Task: estimate the DFT-r2SCAN result for barium plutonium niobium oxide (Ba2PuNbO6) [C2/m, #12].
Answer: density 7.49 g/cm^3, decomposition energy (negative if stable) -21 meV atom⁻¹ and E_coh 6.33 eV atom⁻¹

Q: What does DFT-r2SCAN give for NbAu2 intermetallic [P6/mmm, #191]?
A: The density is 15.66 g/cm^3, the decomposition energy (negative if stable) is -29 meV atom⁻¹, the E_coh is 4.59 eV atom⁻¹ and the density of states at the Fermi energy is 0.27 per eV per atom.